Simulation summary

monoclinic La5YSc3Al6HfO23N (space group C2) by hybrid DFT (HSE06) => formation energy per atom -3.42 eV per atom
rhombohedral BiZnO3 (bismuth zinc oxide) (space group R3) by hybrid DFT (HSE06) => formation energy per atom -1.09 eV per atom
Hf5Rh2B12 (space group R-3m) by DFT (r2SCAN) => formation energy per atom -0.86 eV per atom
cubic MnFe4Si3 (manganese iron silicide) (space group Im-3m) by DFT (r2SCAN) => formation energy per atom -0.25 eV per atom
triclinic Cs2HgSiTe4 (space group P-1) by r²SCAN+rVV10 => formation energy per atom -0.68 eV per atom
trigonal In3TiSe3S2 (space group P3) by r²SCAN+rVV10 => formation energy per atom -0.93 eV per atom
monoclinic LiGdHg10Se4S8 (space group Pc) by r²SCAN+rVV10 => formation energy per atom -0.46 eV per atom
Ca10Ti9H4O26 (space group Pm) by r²SCAN+U => formation energy per atom -3.08 eV per atom
hexagonal intermetallic LaMgPd (space group P-62m) by r²SCAN+rVV10 => formation energy per atom -0.64 eV per atom
monoclinic CuMg4O5 (copper magnesium oxide) (space group C2/m) by r²SCAN+U => formation energy per atom -2.57 eV per atom
monoclinic PbAl2O4 (lead aluminum oxide) (space group Cm) by DFT (r2SCAN) => formation energy per atom -2.67 eV per atom
tetragonal intermetallic Ta5Cu3 (space group I4/mcm) by DFT (r2SCAN) => formation energy per atom 0.17 eV per atom
orthorhombic K4LiFeSi2O8 (space group Pca21) by DFT (r2SCAN) => formation energy per atom -2.38 eV per atom
tetragonal Bi7Cu8TcO8Se8 (space group P4mm) by DFT (r2SCAN) => formation energy per atom -0.68 eV per atom
monoclinic ZrTa2C3 (zirconium tantalum carbide) (space group C2/c) by DFT (r2SCAN) => formation energy per atom -0.83 eV per atom
cubic Ta3CrC4 (tantalum chromium carbide) (space group Pm-3m) by DFT (PBEsol) => formation energy per atom -0.45 eV per atom
orthorhombic CsLiO (cesium lithium oxide) (space group Pnma) by hybrid DFT (HSE06) => formation energy per atom -1.35 eV per atom
NaMgPO4 (space group Pnma) by DFT (r2SCAN) => formation energy per atom -2.70 eV per atom
orthorhombic SrLa2O4 (strontium lanthanum oxide) (space group Cmcm) by DFT (r2SCAN) => formation energy per atom -3.42 eV per atom
monoclinic PbSnSe2 (lead tin selenide) (space group Cm) by vdW-DF3-opt2 => formation energy per atom -0.49 eV per atom
BiCu2SbS4 (space group P21/c) by r²SCAN+rVV10 => formation energy per atom -0.35 eV per atom
rhombohedral BaAgAl4Si2 (barium silver aluminum silicide) (space group R-3m) by DFT (PBEsol) => formation energy per atom -0.20 eV per atom
cubic TiSn6O8 (titanium tin oxide) (space group F-43m) by DFT (r2SCAN) => formation energy per atom -1.72 eV per atom
V7S15 (space group P-1) by r²SCAN+rVV10 => formation energy per atom -0.98 eV per atom
CuMg23Mo7ReN32 (space group Cm) by r²SCANh => formation energy per atom -0.93 eV per atom
rhombohedral LaGaO3 (space group R-3c) by r²SCAN+U => formation energy per atom -3.05 eV per atom
cubic In2HfBr6 (indium hafnium bromide) (space group Fm-3m) by DFT (r2SCAN) => formation energy per atom -1.25 eV per atom
hexagonal MnFeAs (manganese iron arsenide) (space group P-62m) by DFT (r2SCAN) => formation energy per atom -0.21 eV per atom
Sr4Mg3 (space group I4/mmm) by DFT (r2SCAN) => formation energy per atom -0.01 eV per atom
orthorhombic LaY2In3O9 (lanthanum yttrium indium oxide) (space group Pnma) by hybrid DFT (HSE06) => formation energy per atom -2.60 eV per atom
tetragonal Na2(BH4)Cl (space group P4/nbm) by r²SCAN+rVV10 => formation energy per atom -0.83 eV per atom
Cu2Ga4(NH3)2Se7 (space group Imm2) by rev-vdW-DF2 => formation energy per atom -0.40 eV per atom